Computed values

formula	case	theory	remark	log10(net TOF / s⁻¹) at 150 °C, without competing reactions	log10(net TOF / s⁻¹) at 250 °C, without competing reactions	log10(net TOF / s⁻¹) at 350 °C, without competing reactions
a-HfO$_{2}$ with a surface OH coverage of 6.7 per nm²	reaction O-[C3H9Si]* + HfCpCl3 → O-Hf(C5H5)Cl2* + [C3H9Si]Cl (HfCpCl3 = trichloro(cyclopentadienyl)hafnium) at a full inhibitor layer of (dimethylamino)trimethylsilane (bound by SiMe3(NMe2) + H* → SiC3H9* + C2H7N; 2.5 per nm²), 1.19 nm² cell, gas at 10 Pa	transition-state theory on ωB97M-V//r2SCAN+rVV10	not checked against measurements; one patch of a glass that a learned potential made; with estimated vibrations	-19.4	-16.3	-14.2